Simulation summary

missing nitrogen atom near the interface of Al0.5Ga0.5N coherently grown on GaN(0001), 1.0 Å from interface 1 into the Al0.5Ga0.5N facing the Ga-polar (0001) face of GaN, bonded to 1 Al plus 3 Ga by DFT-HSE06 (remark: one site in one model; this method missed its lab check) => isotropic Ga-69 hyperfine coupling constant of the atom with the largest spin density, charge state 0 1218.8 MHz